First-principles data

We ran r²SCAN on Cu5Au6Al (P2/m) and found that its formation energy is -0.13 eV/atom. We ran r²SCAN on Pt5Ge (C2/m) and found that its plasma frequency is 4.09 eV, its rms Fermi velocity is 3.89 ×10⁵ m/s, its resistivity times mean free path is 12.5 ×10⁻¹⁶ Ω m², its lowest plasma frequency is 3.80 eV, its highest plasma frequency is 4.26 eV and its resistivity times mean free path along best axis is 11.8 ×10⁻¹⁶ Ω m². We ran r²SCAN on Sc2GeAs (Cmcm) and found that its field gradient Vzz (Ge) is -10.8 ×10²¹ V/m², its field gradient's asymmetry (Ge) is 0.36, its quadrupole coupling size (Ge) is 51.0 MHz, its highest NQR line (Ge) is 8.41 MHz, its field gradient Vzz (As) is -3.57 ×10²¹ V/m² and its field gradient's asymmetry (As) is 0.06. When Ba2Rh4InSn3 (P-4m2) is calculated with r²SCAN, the states at the Fermi level is 0.55 per eV per atom.